With r2SCAN+rVV10, we obtain for a sheet of NaTaOCl4 in C2/m (1 layer) an electron affinity of 4.93 eV.
With LAK, we obtain for the (11-20) surface of ZnHfN2 in R-3m (9.9 Å film) an electron affinity of 2.57 eV.
With r2SCAN, we obtain for the (001) surface of ScTaO4 in P21 (15.4 Å film) an electron affinity of 0.95 eV.
With LDA, we obtain for a (11-20)-oriented MgPb3S4 surface in R-3m, rhombohedral (4.0 Å thick layer) an electron affinity of 3.15 eV.
Calculations on a sheet of In2Te5 in C2/m (1 layer) with r2SCAN+D3(BJ)-ATM yield an electron affinity of 3.84 eV.
With HSE06, we obtain for a (10-11)-oriented α-rhombohedral boron surface (4.0 Å thick layer) an electron affinity of 4.93 eV.
Calculations on Hg substituting for Cu in a sheet of CuC4N2H4Cl2 (site fraction 1/4) with HSEsol yield an electron affinity of 3.85 eV.
With PBEsol, we obtain for a (11-20)-oriented BaCoF6 surface in R-3m, rhombohedral (3.6 Å thick layer) (remark: doubtful) an electron affinity of 7.03 eV.